Simulation summary

At the r²SCAN level, CaO2 (No. 139) shows a density of 3.33 g/cm3, a formation energy with respect to competing phases of 80 meV per atom and an E_coh per atom of 4.67 eV/atom. In the lab, CaO2 (I4/mmm) shows a density of 3.23 g/cm³.